First-principles data

VMn2Cd (Cmmm) by DFT (PBEsol) (remark: doubtful) → volume 13.6 Å³ per atom
As2Ba (P21/m, No. 11) by DFT (LDA) (remark: doubtful: it includes the strain energy of another functional's geometry) → formation energy -0.78 eV per atom